Within DFT-r2SCAN, Cs2CaMgBi2 (P-4m2) is found to have a lowest optical-branch frequency at the BZ center (negative for an imaginary mode) of 43.79 cm^-1, an average κL at room temperature of 1.359 W m⁻¹ K⁻¹, a lattice thermal conductivity κ⊥ (normal to c) at room temperature of 1.687 W m⁻¹ K⁻¹, a κL,c(300 K) of 0.701 W m⁻¹ K⁻¹ and a directionally averaged lattice thermal conductivity at room temperature without isotope scattering of 1.369 W m⁻¹ K⁻¹.